Calculations on the reaction AlH₃(N(CH₃)₃)* → AlH₂(N(CH₃)₃)* + H* on Ru(0001) precovered with 9.8 O per nm² (supercell area of 1.02 nm²) with r²SCAN+rVV10//rev-vdW-DF2 (remark: the same calculation in rev-vdW-DF2 missed its lab check on clean surfaces' barriers; it may split as it lands; the layer rearranges into a higher form than its reference, and a lower one may exist) yield an activation barrier relative to the adsorbed reactant of 0.78 eV.

With HSE06, we obtain for a substitutional Ca impurity at the Al site paired with a substitutional Ca impurity at the Al site (Ca_Al–Ca_Al) in alpha-alumina [#167] (lowest formation energy configuration for each q) (remark: not checked against measurements) a relaxation volume ΔV_rel of the 0 charge state of 25.3 Å^3, a formation energy sensitivity to equibiaxial tensile strain in the (001) plane for the defect with charge 0, ∂E_form/∂ε of -764 meV/%, a lowest slope of formation energy vs. tensile strain among defect orientations, uniaxial stress along [100], charge 0 of -329 meV/% and a strain derivative of the defect formation energy for uniaxial stress along [100] (tensile strain positive), charge state 0, maximum over defect orientations of -215 meV/%.